DFT results

compound, symmetry, method, result
Ag₁₂Ga₃Sn, "P4/mmm, #123", DFT-r2SCAN, unscreened Drude plasma energy 7.44 eV; smallest principal Drude plasma energy ħω_p 7.08 eV; plasmonic figure of merit −ε′/ε″ at 633 nm 3.8; solar-weighted absorptance of an optically thick sample 16 %; visible light transmission (VLT) through a 10 nm film 45 %; hyperbolic window width 0.00 eV
Ga₇In₁₂Sn, "R3̄, #148", DFT-r2SCAN, theoretical energy gap 0.00 eV